Computed values

MoCuAl4 (No. 139), cadmium-for-aluminum substitution, 1 in 16
functional: BEEF-vdW
remark: doubtful: it includes the strain energy of another functional's geometry
substitution energy: 0.89 eV